DFT results

According to r2SCAN+D3(BJ)-ATM, YGaV2O8 (I-4, No. 82) (fixed YScV2O8 cell) has a minimum optical phonon frequency ω_min at the Γ point (imaginary modes negative) of -109.0 1/cm, a one-third of the trace of the high-frequency dielectric tensor of 5.419, a zero-frequency electronic refractive index (directional average) of 2.328 and a ne − no of -0.186. At the HSE06 level, MnP-type WP (Pnma, No. 62) (+4.5% equibiaxial strain in (001)) shows a minimum optical phonon frequency ω_min at the Γ point (imaginary modes negative) of 122.7 1/cm. According to HSE06, K3NbSe4 (I-43m, No. 217) has a computed bandgap of 2.58 eV. According to PBEsol, Mg3ZnSi2 (Pn-3m) has a N(E) within ~0.4 eV of EF of 0.177 states/eV per atom, a modulus of rigidity (Hill average) of 38.07 GPa, a Hill-averaged Young's modulus of 94.20 GPa, a maximum zone-centre vibrational frequency of the computational cell of 346.3 1/cm, a mixing enthalpy with respect to Fm-3m Mg2Si and Fm-3m Zn2Si of 22.44 meV/atom and a νH of 0.237. According to r2SCAN+SOC, TlAsTe2 (R3m, No. 160) has a heat of formation of -0.09 eV per atom. According to PET-OMat-S (machine-learned potential), δ′-Ti2N (+2% equibiaxial strain in (001)) has a minimum optical phonon frequency ω_min at the Γ point (imaginary modes negative) of 190.8 1/cm. According to HSE06, BaCdSe2 (P63/mmc, No. 194) (remark: without LO-TO splitting) has a highest-frequency Γ mode without LO–TO splitting of 181 1/cm. At the AM05 level, Ca2YS3 (P-3m1) shows a N(E) within ~0.2 eV of EF of 0.214 states/eV per atom. According to PBEsol, V3W5 (Im-3m) has a N(E) within ~0.2 eV of EF of 0.533 states/eV per atom, a modulus of rigidity (Hill average) of 108.2 GPa, a Hill-averaged Young's modulus of 287.7 GPa, a C11 of 455.5 GPa, a C12 of 193.2 GPa and a C44 of 95.19 GPa. At the r2SCAN level, Mg2AlSn (I4/mmm) shows a N(E) within ~0.2 eV of EF of 0.356 states/eV per atom, a mean carrier speed at the Fermi energy of 12.79 10⁵ m/s, a Drude ħω_p (rms average over x, y and z) of 8.787 eV, an in-plane Drude plasma frequency of 9.190 eV, a free-carrier plasma energy in the c direction of 7.920 eV and a directionally averaged resistivity–mean free path product of 8.564 10⁻¹⁶ Ω m². At the HLE17 level, MnCo2Ga3 (P4/mmm, No. 123) shows a computed bandgap of 0.00 eV. At the PET-OMAD-S (machine-learned potential) level, Y2NBi (P4/nmm) (+2% biaxial strain in the (110) plane) shows a cell volume per atom of 23.5 Å³/atom.